Computed values

tetragonal V-Mn-Fe compound V$_5$MnFe$_4$ in P4/mmm by rVV10 -> lowest optical phonon at the zone centre (negative if imaginary) 73.82 cm⁻¹
tetragonal Mn-Fe-Pt-Pd compound Mn$_4$FePtPd$_4$ in P4mm by PBEsol (remark: not the ground state) -> lowest optical phonon at the zone centre (negative if imaginary) 56.68 cm⁻¹
ZrMoSi2C4 in P3m1 by PET-OMat-S (machine-learned potential) -> lowest optical phonon at the zone centre (negative if imaginary) 19.92 cm⁻¹
tetragonal Hf-Pd-In compound HfPd$_2$In in P4/mmm, -0.75% uniaxial strain parallel to [100] by r2SCAN -> lowest optical phonon at the zone centre (negative if imaginary) 84.02 cm⁻¹